First-principles data

[DFT-HSE06] diamond cubic Si (Fd-3m), Mo on Si's site, charge -1, spin 1/2, about D2d symmetry, nucleus: Mo with 4 Si at 2.41 Å, part of the defect and with the most spin (remark: transition-metal guests' couplings missed their lab check; the orbital term is left out, and may be large): smallest-magnitude principal component of the molybdenum-95 hyperfine interaction = 3.44 MHz, principal value of A(⁹⁵Mo) second largest in magnitude = 52.9 MHz, ⁹⁵Mo hyperfine A-tensor eigenvalue with the largest absolute value = 52.9 MHz, core spin-polarisation contribution to A_iso(⁹⁵Mo) = 15.3 MHz